Simulation summary

[DFT (PBEsol)] Mg4TeSe3 (P-43m), Sb substituting for Se, 1 in 12: lattice constant a = 6.093 Å, average bond length at the dopant site (4 nearest neighbors) = 2.792 Å, relative change in mean atomic volume = 1.588 %